LDA run on α-Sn (110) (Fd-3m), 9.2 Å film, hydrogen-capped finished: electron affinity = 3.70 eV
PET-MAD-S 1.6 (machine-learned potential) run on Pb4SnS2Te3 (C2/m), neutral S-on-Te antisite defect (site 1 of 2), 30-atom cell, from the pure elements finished: defect formation energy = -0.29 eV
PBE run on ordered ZnTe0.25Se0.75 (P-43m) finished: formation enthalpy = -0.63 eV per atom
r2SCAN run on LaTi3Si4 (Pm), neutral Si vacancy (site 2 of 4), 32-atom cell finished: density of states within about 0.4 eV of the Fermi energy = 0.602 states/eV per atom
PBE+D4 run on Cd4Zn2S3Se3 (P3m1), P dopant on a S site (site 2 of 3), 1 in 9 (remark: doubtful: it includes the strain energy of another functional's geometry) finished: substitution energy = 2.48 eV
PBEsol run on monoclinic NaOH (010) (P2_1/m), 5.1 Å film finished: valence band maximum below the vacuum level = 4.23 eV
PBEsol run on α-cristobalite SiO2 (P41212), (001) surface, 8.6 Å film (remark: doubtful: it includes the strain energy of another functional's geometry) finished: E_surf = 2.16 J/m²; vs measured: SiO2 (amorphous): mean surface energy 0.27 J/m² (surface enthalpy)
PBE run on LiZn5 (P-62m) finished: formation enthalpy = -0.12 eV per atom
PBE run on B2 CoTi (Pm-3m), (110) surface, 16.9 Å film finished: spin polarisation in the vicinity of the Fermi level = 34.92 %
HSE06@PBE run on ordered In0.5Ga0.5Se (P-3m1), two-dimensional crystal, 2 layers (remark: doubtful) finished: electron affinity = 4.43 eV
r²SCAN+rVV10 run on CrSiTe3 (R-3), neutral Cr interstitial, 30-atom cell finished: net spin magnetization integrated over the cell = 24 μB, largest local spin magnetic moment μ_spin = 3.953 μB
PBE run on CaLa2SnO6 (R-3), In substituting for Sn, 1 in 4 finished: lattice constant a = 6.025 angstrom, lattice parameter c = 14.49 angstrom, ⟨d⟩ from the doped site to its 6 NNs = 2.183 angstrom, ΔV_atom/V_atom = 1.175 %